Calculated properties

| Compound | Symmetry | System | Theory | Remark | Shortest distance from Si to the nearest Si [Å] | Shortest distance from Si to the nearest Ru [Å] | Shortest distance from Ru to the nearest Ru [Å] |
|---|---|---|---|---|---|---|---|
| Ru2Si | Pnma | randomly placed Si vacancies, 6.2 per 100 lattice sites, or 19% of the Si sites | DFT-PBEsol | many defects may have changed form on relaxing; a cell changed shape, which a film might not allow; not fully relaxed | 2.79 | 2.29 | 2.27 |